First-principles data

With DFT-LDA, we obtain for Ni4GeSi3 in R3 a density of states within about 0.2 eV of the Fermi energy of 0.325 states/eV per atom. Calculations on Ge₂Si₅C in Pmm2, no. 25 (+3.6% shear strain between [010] and [001]) with GGA-PBEsol yield a density of states within about 0.2 eV of the Fermi energy of 0.057 states/eV per atom, a total energy per atom referenced to zero strain of 5.713 meV per atom and a τ_shear of 2.812 GPa. With GGA-PBE, we obtain for Ta₂Cu in P4/mmm, no. 123 a density of states within about 0.2 eV of the Fermi energy of 0.628 states/eV per atom and an average Fermi velocity of 4.454 10⁵ m/s. With DFT-LDA, we obtain for Ti2AgAl in P4/mmm (on the lattice of Ti2RuAl) a density of states within about 0.2 eV of the Fermi energy of 1.189 states/eV per atom and an average Fermi velocity of 1.736 10⁵ m/s. With r²SCAN, we obtain for HfCrN2 in P3m1 a density of states within about 0.2 eV of the Fermi energy of 0.512 states/eV per atom, an average Fermi velocity of 3.793 10⁵ m/s, a spin polarisation of the electronic states near the Fermi level of 19.01 % and a maximum local spin moment of 2.762 Bohr magnetons. With r²SCAN, we obtain for rutile ruthenium dioxide (+1.2% biaxial strain in the (001) plane) a density of states within about 0.2 eV of the Fermi energy of 0.515 states/eV per atom, a total energy per atom referenced to zero strain of 3.794 meV per atom and a direction-averaged in-plane stress σip (positive for tension) of 4.934 GPa. With optB88-vdW, we obtain for hcp copper a density of states within about 0.2 eV of the Fermi energy of 0.333 states/eV per atom and an average Fermi velocity of 10.06 10⁵ m/s. With r2SCAN+SOC, we obtain for InBiS₂ in P6̄m2, no. 187 a density of states within about 0.2 eV of the Fermi energy of 0.192 states/eV per atom and an average Fermi velocity of 3.999 10⁵ m/s.